DFT results

[MS2] BiGe₂SbTe₅ (P3m1): calculated smallest valence-to-conduction band gap at the same k-point = 0.541 eV
[HSEsol] Ba₂SnTiO₆ (Pmm2): calculated smallest valence-to-conduction band gap at the same k-point = 4.123 eV
[PBE0@PBE] PbSb2O6-type strontium metaantimonate (P3̄1m): calculated smallest valence-to-conduction band gap at the same k-point = 5.411 eV
[HSE06@PBE] Mo₄S₃Se₃Te₂ (Pm), -3% (001) biaxial strain: calculated smallest valence-to-conduction band gap at the same k-point = 1.280 eV
[GGA-PBE] Y₆ScAlN₈ (P2/m), ε_[100] = +0.5%, uniaxial: calculated smallest valence-to-conduction band gap at the same k-point = 0.197 eV
[HSE06@PBE] PbMgS₂ (R3m): calculated smallest valence-to-conduction band gap at the same k-point = 2.384 eV
[GGA-PBE] ordered Ge₁.₅Sn₁.₅N₄ (P6̄): calculated smallest valence-to-conduction band gap at the same k-point = 0.806 eV
[DFT-LDA] rhombohedral perovskite potassium niobate, ε_[0001] = -2%, uniaxial: calculated smallest valence-to-conduction band gap at the same k-point = 3.177 eV